[r2SCAN+rVV10 on rev-vdW-DF2 geometries] (0001) face of bare ruthenium, ordered monolayer of the carboxylic acid C19H38O2 (R-COOH → RCOO* + ½ H2, R = octadecyl), 4.54 molecules/nm², 2 per cell (remark: not checked against measurements): reaction energy per molecule relative to the uncoated surface and gas-phase molecules (negative = favorable) = -2.94 eV, work function of the surface without the monolayer = 5.16 eV
[r2SCAN] Nb (Im-3m), Pd at a substitutional site: Pd Bader charge = -1.37 e, atomic magnetic moment of palladium = 0 μB, defect relaxation volume = -3.8 Å3, closest Pd-Nb contact = 2.87 Å
[G0W0@ωB97X-D3(BJ)//ωB97X-D3(BJ)] gaseous GeCl2, name: germanium dichloride (remark: not checked against measurements): binding energy of occupied level 7 counted down from the HOMO, degenerate levels counted once = 24.6 eV, binding energy of occupied level 8 counted down from the HOMO, degenerate levels counted once = 25.5 eV
[r2SCAN] interstitial hydrogen in amorphous indium silicon zinc oxide (In:Si:Zn = 3:1:2), structure 4, 145 atoms per cell (remark: a learned potential made the glass; not checked against measurements; the RPA puts such levels lower in energy): conduction band minimum minus the (+1/-1) transition level from the lowest formation energy over sites in each charge state (only the hydride included for -1) = -0.83 eV, (+1/-1) charge transition level below the conduction band minimum, between the most stable site of each charge state = -0.69 eV
[ωB97M-V//ωB97X-D3(BJ)] gas-phase ion-pair formation e⁻ + MgCp(iPr) → MgCp⁻ + iPr⁺ + e⁻ (remark: not checked against measurements): thermochemical threshold at 0 K = 8.50 eV
[optB86b-vdW on r2SCAN geometries] molybdenum phosphide MoP (P-6m2), vacancy-assisted Zr migration, replacing molybdenum, with a molybdenum-site vacancy as its partner (remark: not checked against measurements; a structure wasn't relaxed in its final electronic state; activation energies built on it missed their lab check): in-plane migration barrier, (001) plane = 3.99 eV, upper limit on the migration energy for diffusion in all three dimensions = 5.41 eV, E_saddle,max (solute hops) − E_min (solute–vacancy pair) = 3.05 eV
[HSE06 on r2SCAN geometries] extra lanthanum atom in amorphous SiOₓ where x = 1.75, averaged over the lowest-energy site in each cell (remark: not checked against measurements; the glass is a bond-switching model): (3+/+) thermodynamic transition level above the valence band edge = 1.54 eV, (+/0) thermodynamic transition level above the valence band edge = 4.29 eV
[rev-vdW-DF2] *CCH2NH2 → *CCHNH2 + *H on the Co/Si-terminated CoSi2(110) facet (remark: not checked against measurements): reaction energy for separately adsorbed reactants and products = 0.19 eV
[RPBE//rev-vdW-DF2] the reaction HfCp2* + H* → Hf(Cp)* + CpH* on Hf/N-terminated HfN(100) (remark: this method puts whole depositions too far uphill): reaction energy for separately adsorbed reactants and products = 0.50 eV
[r2SCAN] wurtzite GaN (P63mc), Fe on Ga's site next to Sn on Ga's site, net spin 5 μB at charge +1 and 4 μB at charge 0, in a metastable form at charge 0 (remark: such values missed their lab check): emission linewidth at 0 K for hole capture by the 0 charge state = 0.42 eV
[HSE06 ΔSCF on r2SCAN geometries] a-In–Ga–Zn–O with cation ratio In:Ga:Zn = 3:2:1, In atom (with a share of the trapped electrons; neighbours O at 2.15, 2.21, 2.28 and 2.58 Å; nearest metal In at 2.79 Å; 4.69 Å from the defect) at interstitial H (charge -1; as a hydroxyl; nearest metals Ga at 2.4 Å, In at 2.8 Å, In at 3.0 Å, In at 3.2 Å and Ga at 3.2 Å) (remark: not checked against measurements; a learned potential made the glass; it may ionize in a larger cell; metals trap two of the electrons, and in HSE06 such forms are almost never as stable as charge +1; includes a lasting rearrangement of the glass; without the cell's charged background, about 0.2 eV higher per unit of positive charge): ΔEB(In 3d) with respect to the pristine-film In average = -0.10 eV
[PBEsol on HSE06 geometries] monoclinic ZrO2 (P21/c), C on O's site next to N on O's site, charge +2, spin 1/2, on the O site with 3 Zr at a mean 2.09 Å and the O site with 3 Zr at a mean 2.09 Å, about C1 symmetry, nucleus: Zr with 6 O at 2.04 to 2.29 Å and 1 C at 2.41 Å, 2.41 Å from the atom with the most spin (remark: not checked against measurements): CQ(⁹¹Zr) = -31.3 MHz
[HSE06 on r2SCAN geometries] amorphous oxide of In and Zn in the atomic ratio 1:2, O atom (bonded to 2 In and 1 Zn; to 3 In and 1 Zn without the defect; 3.00 Å from the defect) at an O vacancy holding one H (charge +1; as H on metal; the missing O was bonded to 1 In and 3 Zn; nearest metals Zn at 1.9 Å, Zn at 1.9 Å, In at 2.4 Å, Zn at 2.8 Å and In at 3.0 Å) (remark: such values missed their lab check; a learned potential made the glass; includes a lasting rearrangement of the glass): nuclear quadrupole coupling constant C_Q of ¹⁷O = -3.73 MHz
[r2SCAN+rVV10] AbC AcB-stacked antiparallel bilayer CaCl2 of CdI2 type, stacking notation starts at the bottom, capitals mark anions (remark: not checked against measurements): electrostatic potential of the top vacuum region relative to the bottom one = -70.4 mV, change in average atomic-site electrostatic potential from the bottom layer to the top layer = -67.3 mV, interlayer charge transfer (electrons moved from the lower to the upper layer) = 1.14 ×10¹² cm⁻²
[HSE06] zinc-blende CdTe (F-43m), Sb on Te's site, with the pure elements as reservoirs (remark: not checked against measurements): defect formation energy with EF halfway between the VBM and CBM = 1.62 eV, lowest-formation-energy charge state at midgap = -1 e, charge-state 0 formation energy (EF at the VB maximum) = 1.99 eV, charge-state -1 formation energy (EF at the VB maximum) = 2.41 eV
[transition-state theory on HSE06//r2SCAN+rVV10 with r2SCAN+rVV10's prefactor] a single Cr adatom on bare AlN(10-10) (remark: the same calculation in r2SCAN+rVV10 missed its lab check on barriers; assumes that the spin changes freely along the path; the prefactor is assumed, and may be tenfold off): single-path hopping rate in the most favourable direction at 25 °C = 6.5e+07 s⁻¹, single-path hopping rate in the most favourable direction at 100 °C = 7e+08 s⁻¹, single-path hopping rate in the most favourable direction at 250 °C = 1.1e+10 s⁻¹, single-path hopping rate in the most favourable direction at 400 °C = 4.8e+10 s⁻¹
[r2SCAN-D4//ωB97X-D3(BJ)] gas-phase dissociative ionization of W(CO)4(py) forming the W(CO)4⁺ ion and neutral pyridine plus 2 e⁻, py: pyridine (remark: not checked against measurements): thermochemical threshold at 0 K = 10.18 eV
[HSE06 ΔSCF on r2SCAN+rVV10 geometries] bare β-Si3N4(0001), N atom (in C6H18N3Si; bonded to 2 C and Si, and to Si of the surface; N-C 1.49 to 1.50 Å, N-Si 2.02 Å, N-surface Si 1.81 Å) of reacted SiH(NMe2)3 (split into C6H18N3Si (on N and Si) and H (on N)), coverage 0.67 per nm² (remark: not checked against measurements; the surface is metastable, as it has a lower form; other products may be lower): N 1s binding energy shift with respect to N bound to 2 C and one Si in gaseous tris(dimethylamino)silane = 1.86 eV
[harmonic transition-state theory on RPBE//rev-vdW-DF2] reaction Co(EtCp)2* + O* → Co(EtCp)* + cyclo[C(CH2CH3)(O)CHCHCHCH]* on Co(0001) (remark: the program warned about an electronic state; the path may rise further; only an estimate, as no saddle converged): log₁₀(k1/s⁻¹), forward step, per site with θ = 1 for each adsorbed reactant, T = 200 °C = -12.4, log₁₀(k1/s⁻¹), forward step, per site with θ = 1 for each adsorbed reactant, T = 300 °C = -8.1, log₁₀(k1/s⁻¹), forward step, per site with θ = 1 for each adsorbed reactant, T = 400 °C = -5.1, log10(k_rev/s⁻¹) at 300 °C, per site at unit coverages = -6.8
[PBEsol on HSE06 geometries] zircon-type HfSiO4, complex of a Ti atom occupying a Hf lattice site and antisite Si on the Hf sublattice, charge +1, spin 1/2, about C1 symmetry, nucleus: O with 1 Si at 1.68 Å and 1 Hf at 2.16 Å, with the most spin: isotropic ¹⁷O HFCC = -23.2 MHz, ¹⁷O dipolar hyperfine coupling T (A∥ = a_iso + 2T) = -80.8 MHz, e²qQ/h for ¹⁷O = -7.51 MHz, N↑ − N↓ in the atom's Voronoi cell = 0.525 electrons
[LAK on r2SCAN geometries] amorphous oxide of In and Zn in the atomic ratio 2:1, In atom (bonded to 5 O; to 6 O without the defect; 3.93 Å from the defect) at an O vacancy (charge +2; the missing O was bonded to 4 In and 1 Zn; nearest metals In at 2.3 Å, In at 2.3 Å, Zn at 2.4 Å, In at 2.4 Å and In at 2.5 Å) (remark: such values missed their lab check, which had only other elements; a learned potential made the glass): nuclear quadrupole interaction constant C_Q(¹¹⁵In) = -152 MHz
[r2SCAN] a-In–Ga–Zn–O with cation ratio In:Ga:Zn = 3:1:2, O atom (bonded to 2 In and 2 Zn; 3.90 Å from the defect) at interstitial H (charge +1; as a hydroxyl; nearest metals Ga at 2.3 Å, In at 2.7 Å, In at 2.7 Å, In at 2.9 Å and In at 2.9 Å) (remark: such values missed their lab check; a learned potential made the glass; includes a lasting rearrangement of the glass): nuclear quadrupole coupling constant C_Q of ¹⁷O = 2.03 MHz, asymmetry parameter of the nuclear quadrupole interaction = 0.76
[PBEsol] (101)-oriented alpha-cristobalite SiO2 with 4.9 Q3 Si-OH surface sites per nm², band of the antisymmetric Si-O stretch of OH bonded to Si (one mode per cell) at the reacting site before the step Si-O-H* + HfCl4 → Si-O-HfCl3* + HCl (earlier: SiCl4 binds at O-H and loses Cl as HCl, then H2O replaces the grafted group's Cl with OH, releasing HCl (three times)), A_cell = 1.6 nm² (remark: such values missed their lab check in r2SCAN+rVV10): band position (harmonic approximation) = 968 cm^-1
[r2SCAN+rVV10] (2×1)-reconstructed Si(100) surface with each dimer atom capped by a single H, band of the antisymmetric C-H stretch of CH3 bonded to C (12 modes per cell) at the reacting site after the step Si-H* + Hf(NEt2)4 → Si-Hf(NEt2)3* + HNEt2, A_cell = 1.2 nm² (remark: the product may have lower forms): lowest harmonic normal-mode frequency within the band = 3081 cm^-1, highest harmonic frequency in the band = 3113 cm^-1